Bi2O2(SO4) [C2/c] by DFT (r2SCAN) → average Bi Bader charge 2.05 e, average S Bader charge 4.08 e, average O Bader charge -1.36 e
KLaI4 [P2/m] by r2SCAN+rVV10 → average K Bader charge 0.82 e, average La Bader charge 1.90 e, average I Bader charge -0.68 e
RaMgCr2O8 [P-3m1] by DFT (r2SCAN) → average Ra Bader charge 1.74 e, average Mg Bader charge 1.78 e, average Cr Bader charge 2.21 e, average O Bader charge -0.99 e
Na5USe5 [C2/m] by r2SCAN+rVV10 → average Na Bader charge 0.85 e, average U Bader charge 2.04 e, average Se Bader charge -1.26 e
C14H9Cl2N3O3S [P-1] by r2SCAN+rVV10 → average C Bader charge 0.22 e, average H Bader charge 0.19 e, average O Bader charge -0.74 e, average N Bader charge -0.76 e, average S Bader charge 0.09 e, average Cl Bader charge -0.22 e
Ca2MgPt3 [R-3m] by DFT (r2SCAN) → average Ca Bader charge 1.36 e, average Mg Bader charge 1.54 e, average Pt Bader charge -1.42 e
RbNaPu2I8 [P2/m] by r2SCAN+U → average Rb Bader charge 0.83 e, average Na Bader charge 0.88 e, average Pu Bader charge 1.82 e, average I Bader charge -0.67 e
LiCe5Te8 [C2] by r2SCAN+rVV10 → average Li Bader charge 0.91 e, average Ce Bader charge 1.66 e, average Te Bader charge -1.15 e
Ni2V4O9 [Cc] by r2SCAN+U → average Ni Bader charge 1.32 e, average V Bader charge 2.09 e, average O Bader charge -1.22 e
LaAl3 [Cmcm] by DFT (r2SCAN) → average La Bader charge 1.33 e
MgFeGa4O8 [Cm] by r2SCAN+U → average Mg Bader charge 1.75 e, average Fe Bader charge 1.45 e, average Ga Bader charge 1.97 e, average O Bader charge -1.39 e
C14H24LiP [P-1] by r2SCAN+rVV10 → average Li Bader charge 0.87 e, average C Bader charge -0.27 e, average P Bader charge 2.51 e, average H Bader charge 0.02 e